Computed values

[r2SCAN + T-matrix and Boltzmann transport] sapphire (alumina), Sb_Al, 1×10²⁰ cm⁻³ of defects in the +2 charge state, neglecting phonon-carrier scattering (remark: this method missed its lab check on dopants that give free carriers; the defect's scattering is probably a little low): in-plane (⊥ c) lattice thermal conductivity at 300 K = 28.4 W/(m K), c-axis lattice thermal conductivity κL at 300 K = 29.1 W/(m K)
[HSE06 (partly with r2SCAN force constants) + T-matrix and Boltzmann transport] diamond (carbon), Co_C, 1×10²⁰ cm⁻³ of defects in the +1 charge state, neglecting phonon-carrier scattering (remark: the same calculation in r2SCAN missed its lab check on dopants that give free carriers; from a small supercell, whose images affect the defect strongly): phonon thermal conductivity at 300 K with mean free paths limited to 20 nm by boundary scattering = 65.3 W/(m K), phonon thermal conductivity at 300 K with mean free paths limited to 100 nm by boundary scattering = 182 W/(m K), phonon thermal conductivity at 300 K with mean free paths limited to 1000 nm by boundary scattering = 364 W/(m K)
[r2SCAN + T-matrix and Boltzmann transport] diamond-cubic Ge (Fd-3m), Se on Ge's site, charge +1, 1 unpaired electron, no free-carrier scattering (remark: this method missed its lab check on dopants that give free carriers; leaves out scattering by the defect's spin or reorientation; sensitive to a small gap between the defect's levels): lattice thermal conductivity (LTC) with 1 × 10^17 defects/cm^3 at T = 300 K = 60.3 W/(m K), phononic thermal conductivity at 300 K with 1 × 10¹⁸ defects per cubic centimeter = 59.7 W/(m K), phonon thermal conductivity at 300 K and a defect density of 1 × 10¹⁹ cm⁻³ = 55.0 W/(m K), lattice heat conductivity for 1 × 10²⁰ defects per cubic centimetre at 300 K = 36.7 W/(m K), 300 K lattice thermal conductivity at a defect density of 1E21 cm-3 = 14.2 W/(m K)
[HSE06 (partly with r2SCAN force constants) + T-matrix and Boltzmann transport] 4H-silicon carbide, Sc_Si, 4H, Si(k) site, q = -1, defect concentration 1×10²⁰ cm⁻³, free-carrier scattering neglected, directionally averaged (remark: the same calculation in r2SCAN missed its lab check on dopants that give free carriers; the defect's scattering is probably a little low; from a small supercell, whose images affect the defect strongly): phonon thermal conductivity at 300 K with mean free paths limited to 20 nm by boundary scattering = 26.5 W/(m K), phonon thermal conductivity at 300 K with mean free paths limited to 100 nm by boundary scattering = 57.9 W/(m K), phonon thermal conductivity at 300 K with mean free paths limited to 1000 nm by boundary scattering = 106 W/(m K)
[HSE06 (partly with r2SCAN force constants) + T-matrix and Boltzmann transport] zinc-blende gallium arsenide (F-43m, cubic), S_As, 1×10²⁰ cm⁻³ of defects in the +1 charge state, neglecting phonon-carrier scattering (remark: the same calculation in r2SCAN missed its lab check on dopants that give free carriers; the defect's scattering is probably a little low): phonon thermal conductivity at 300 K with mean free paths limited to 20 nm by boundary scattering = 6.76 W/(m K), phonon thermal conductivity at 300 K with mean free paths limited to 100 nm by boundary scattering = 14.9 W/(m K), phonon thermal conductivity at 300 K with mean free paths limited to 1000 nm by boundary scattering = 27.9 W/(m K)
[HSE06 (partly with r2SCAN force constants) + T-matrix and Boltzmann transport] corundum-type gallium oxide, Zn_Ga, 1×10²⁰ cm⁻³ of defects in the -1 charge state, neglecting phonon-carrier scattering (remark: the same calculation in r2SCAN missed its lab check on dopants that give free carriers; the defect's scattering is probably a little low): in-plane (⊥ c) lattice thermal conductivity at 300 K = 13.9 W/(m K), c-axis lattice thermal conductivity κL at 300 K = 15.3 W/(m K)
[PBEsol (partly with r2SCAN force constants) + T-matrix and Boltzmann transport] indium gallium zinc oxide (R3m, rhombohedral), Al_Zn, ordered cell, defect charge +1, defect density 1e20 cm⁻³, scattering by free carriers not included (remark: the same calculation in r2SCAN missed its lab check on dopants that give free carriers; the defect's scattering is probably a little low; the real, disordered material conducts heat much less well): in-plane (⊥ c) lattice thermal conductivity at 300 K = 23.1 W/(m K), c-axis lattice thermal conductivity κL at 300 K = 17.5 W/(m K)
[HSE06 (partly with r2SCAN force constants) + T-matrix and Boltzmann transport] zinc-blende boron arsenide, Sb_As, neutral defects at 1e20 cm⁻³ (remark: the same calculation in r2SCAN missed its lab check): phonon thermal conductivity at 300 K with mean free paths limited to 20 nm by boundary scattering = 21.3 W/(m K), phonon thermal conductivity at 300 K with mean free paths limited to 100 nm by boundary scattering = 65.5 W/(m K), phonon thermal conductivity at 300 K with mean free paths limited to 1000 nm by boundary scattering = 148 W/(m K)